DFT results

DFT (r2SCAN) run on Ba3MgRhO6 [R-3c, #167] finished: mean phonon frequency (Ba) = 109 cm-1, mean phonon frequency (Mg) = 272 cm-1, mean phonon frequency (Rh) = 251 cm-1, mean phonon frequency (O) = 360 cm-1
DFT (r2SCAN) run on Mg6SeS5 [C2/m], at 600 K finished: cubic forces at classical thermal displacements percent of harmonic = 27, four phonon percent of heat carrying phonons scattering = 16
r2SCAN+U run on NiPtIrO6 [P-31c, #163], at 600 K finished: lattice thermal conductivity within one 100 nm grain (a) = 5.9 W/(m K), lattice thermal conductivity within one 100 nm grain (b) = 5.9 W/(m K), lattice thermal conductivity within one 100 nm grain (c) = 3.2 W/(m K)
HSE06 + spin-orbit coupling run on BaY2Si3O10 [P21/m, #11], electron transport finished: Seebeck coefficient at 900 K (doping 1e+18 per cm³) = -538 μV/K, Seebeck coefficient at 900 K (doping 1e+19 per cm³) = -341 μV/K, Seebeck coefficient at 900 K (doping 1e+20 per cm³) = -158 μV/K
HSE06 + spin-orbit coupling run on SrSnTa2O7 [I-4m2, #119] finished: undoped Seebeck coefficient with scattering by density of states (900 K) = -512 μV/K
r2SCAN + spin-orbit coupling run on cubic Rb2TiF6, electron transport (remark: The electrons are so heavy that they may hop rather than move in bands, which the calculation assumes) finished: Seebeck coefficient at 300 K (doping 1e+18 per cm³) = -863 μV/K, Seebeck coefficient at 300 K (doping 1e+19 per cm³) = -665 μV/K, Seebeck coefficient at 300 K (doping 1e+20 per cm³) = -466 μV/K, Seebeck coefficient at 300 K (doping 1e+21 per cm³) = -267 μV/K
DFT (r2SCAN) run on ZnHfF6 [Fm-3m, #225] finished: calculated band gap = 6.89 eV
DFT (r2SCAN) run on rocksalt KF, at 300 K finished: lattice thermal conductivity = 6.3 W/(m K), isotopically pure lattice thermal conductivity = 6.3 W/(m K), lattice thermal conductivity in 100 nm grains = 5.0 W/(m K), lattice thermal diffusivity = 3.0 mm²/s, isochoric heat capacity = 2.08 MJ/(m³ K), heat capacity weighted anharmonic linewidth percent of frequency = 4.5; vs measured: thermal conductivity = 7.11 W/(m K) (273 to 293 K, at either 0 C or 20 C)